First-principles data

- isolated neutral As–Zr diatomic system, zero of energy at infinitely separated atoms, lowest electronic state obtained: scalar-relativistic PBE0 (remark: not checked against measurements) pair interaction energy at an interatomic distance of 0.7 Å 630.3 eV, pair interaction energy at an interatomic distance of 0.8 Å 382.6 eV, pair interaction energy at an interatomic distance of 0.9 Å 244.0 eV, pair interaction energy at an interatomic distance of 1 Å 159.2 eV, pair interaction energy at an interatomic distance of 1.1 Å 104.2 eV, pair interaction energy at an interatomic distance of 1.2 Å 67.93 eV
- isolated neutral In–Lu diatomic system, zero of energy at infinitely separated atoms, lowest electronic state obtained: scalar-relativistic PBE0 (remark: not checked against measurements) pair interaction energy at an interatomic distance of 2.6 Å -1.195 eV